Computed values

PET-OMat-S (machine-learned potential) predicts that monoclinic In2Al2N3Sb in No. 6 (remark: without LO-TO splitting) has a highest-frequency Γ mode without LO–TO splitting of 687 1/cm.
HSE06 hybrid DFT predicts that BaSe2 in I4/mcm (on the lattice of CaSe2) (remark: doubtful: two programs disagree under PBEsol) has a calculated energy band gap of 1.72 eV.
HSE06 hybrid DFT predicts that tetragonal SrIrNiB2 in No. 119 has a calculated energy band gap of 0.00 eV.
WC predicts that monoclinic Li6YLuAs4 in No. 12 (+2% biaxial strain in the (100) plane) (remark: doubtful: the gap is so narrow that the bands may be crossed or inverted) has a calculated energy band gap of 0.10 eV.
DFT (PBEsol) predicts that monoclinic MgCd2ZnSe4 in No. 8 has a harmonic mean of the directional hole effective masses of 0.281 m_0, a Hill shear modulus of 16.85 GPa, a Hill-averaged Young's modulus of 45.68 GPa, a highest Γ-point phonon frequency of the simulation cell of 286.9 1/cm, a ΔH_mix relative to Cd3ZnSe4 (Cm) and Mg3ZnSe4 (Cm) of 3.280 meV per atom and a Poisson's ratio from the Hill-averaged bulk and shear moduli of 0.355.
HSE06 hybrid DFT predicts that triclinic Mn3HgTe4 in No. 1 (+3% uniaxial strain along [010]) has a largest single-site spin moment (m_max) of 4.488 μ_B.
rVV10 predicts that trigonal AlSnSe3 in No. 162 (on the lattice of InSnSe3) (remark: without LO-TO splitting) has a highest-frequency Γ mode without LO–TO splitting of 257 1/cm.
rMS-RPBEl gives monoclinic InAl3N3As in No. 6 a calculated energy band gap of 0.00 eV.